Calculated properties

We ran PBEsol+DMFT on a (110) slab of tetragonal Ti4NiZn (P4/mmm) (6.3 Å film) and found that its max. long-lived d moment (PM state) is 0.840 μ_B, its largest equal-time local magnetic moment of any d shell is 1.875 μ_B and its mass enhancement m*/m is 1.579. When a germanium substitutional on silicon in trigonal Co2AlSi2 (P-3m1) (1 in 18) is calculated with r2SCAN meta-GGA, the ΔE_sub is 0.78 eV. When triclinic PdAu2In3Sn (P-1) is calculated with PET-OMAD-S (machine-learned potential), the θ_D from the mean sound velocity is 157.1 K. When a phosphorus substitutional on carbon in tetragonal Ti2C (I4_1/amd) (1 in 8) is calculated with HSE06 hybrid DFT, the ΔE_sub is 0.93 eV. We ran optB88-vdW on Te substituting for Se in rock-salt ScSe (Fm-3m) (1 in 16) and found that its D(E) averaged from about 0.4 eV below to about 0.4 eV above E_F is 0.669 states/eV per atom. When a (010) slab of β-SrHN (9.7 Å film) is calculated with HSE12, the computed bandgap energy is 2.17 eV. We ran r2SCAN meta-GGA on a nitrogen substitutional on oxygen (site 1 of 3) in monoclinic CaHfGeO5 (C2/c) (1 in 20) and found that its a is 6.823 Å, its cell length b is 9.111 Å, its cell parameter along the c axis is 7.535 Å, its ⟨d⟩ from the doped site to its 3 NNs is 2.161 Å and its ΔV_atom/V_atom is 1.128 %. We ran r2SCAN meta-GGA on a (010) thin film of Ca2Pt2Cd (about 9 Å thick) (remark: doubtful) and found that its vacuum work function is 3.37 eV. When monoclinic Ti2CrTa3C6 (C2/m) is calculated with optPBE-vdW, the D(E) averaged from about 0.4 eV below to about 0.4 eV above E_F is 0.353 states/eV per atom, the spin polarization near the Fermi level is 8.92 % and the maximum site-projected spin moment is 1.610 μ_B. When a neutral strontium-on-niobium antisite defect in cubic Sr3Nb4O12 (Im-3) (38-atom cell) is calculated with HSEsol, the D(E) averaged from about 0.4 eV below to about 0.4 eV above E_F is 0.075 states/eV per atom. When a (001) slab of orthorhombic Ti3VO8 (Immm) (9.7 Å film) is calculated with r2SCAN meta-GGA, the magnetic moment per atom is 0.08 Bohr magnetons per atom. When a (001) thin film of Pb8Te (about 10 Å thick, with Sn for the outermost Pb) is calculated with WC, the computed bandgap energy is 0.00 eV. When K2Al2SeSTe2 (C2) is calculated with PET-OMAD-S (machine-learned potential), the volume per atom is 31.0 Å³ per atom. We ran sX-LDA on monoclinic MnPtSe4 (C2/m) (remark: not the ground state) and found that its magnetic moment per atom is 0.51 Bohr magnetons per atom. We ran HSE06 hybrid DFT on a (110) slab of cubic LaYRhCu (F-43m) (9.9 Å film) and found that its computed bandgap energy is 0.00 eV. We ran r2SCAN meta-GGA on a platinum substitutional on nickel in rhombohedral HfCoNiSi3 (R3m) (1 in 4) and found that its ΔE_sub is -0.64 eV. When an iridium substitutional on zinc in LiNbO3-type ZnTiO3 (R3c) (1 in 8) is calculated with optB86b-vdW (remark: doubtful: the moment doesn't fit the electron count, so bands are partly filled on this k-mesh), the computed largest eigenvalue gap in the neighborhood of the Fermi level is 1.655 eV and the computed E_LUMO − E_HOMO is 0.000 eV. Experiment gives undoped ZnTiO3 (R-3) a band gap of 3.1 eV. When the neutral nitrogen vacancy (next to 1 Hf, 2 Ti and 3 Zr) in monoclinic HfZr2TiN4 (C2/m) (32-atom cell) is calculated with HSE06 hybrid DFT, the D(E) averaged from about 0.4 eV below to about 0.4 eV above E_F is 0.314 states/eV per atom. When monoclinic AuCu2In4 (C2/m) is calculated with DFT (PBEsol), the lowest optical-branch frequency at the BZ center (negative for an imaginary mode) is 63.72 1/cm. We ran optB88-vdW on the (100) surface of BaI4 (P-1) (23.0 Å film) and found that its conduction band minimum below the vacuum level is 4.35 eV. When a (100) slab of tetragonal Ti2Co2Pd (P4/mbm) (13.5 Å film) is calculated with BEEF-vdW (remark: doubtful: it includes the strain energy of another functional's geometry), the E_surf is 2.09 J/m². When Mg3La3Cu3As2P4 (Cm) is calculated with HSE06 hybrid DFT (remark: doubtful), the m_e* is 0.48 m₀. When a (001) film of Sr2SbBr (about 10 Å thick ({100} on the underlying cubic axes), with As for the outermost Sb) is calculated with HSE06 hybrid DFT, the ionisation energy is 3.81 eV. When a (10-10) slab of trigonal La3Bi2Se (P-3m1) (11.7 Å film) is calculated with r2SCAN meta-GGA, the D(E) averaged from about 0.2 eV below to about 0.2 eV above E_F is 0.699 states/eV per atom.